## rhombohedral Y3Pd2 (No. 148)
r2SCAN meta-GGA results
lowest plasmon: 10.99 eV

## scheelite-type SrMoO4 (No. 88), niobium-on-molybdenum substitution, defect formation energy minimized over growth conditions
r2SCAN with HSE06 band edges results
remark: further charges may be stable
formation energy with Fermi level at valence band top (charge 0): 1.77 eV
formation energy with Fermi level at valence band top (charge -1): 3.50 eV

## tetragonal Sr4RhAu (No. 123), Au-197 Moessbauer spectrometry
r2SCAN meta-GGA results
quadrupole splitting (Au): -0.12 mm/s
field gradient Vzz (Au): -1.14 ×10²¹ V/m²
field gradient's asymmetry (Au): 0.00

## α-Dy
PBE0 results
remark: 4f moments left out
net moment: 0.69 μB per atom
observed: saturation moment per atom 10.2 μB (extrapolated to 0 K)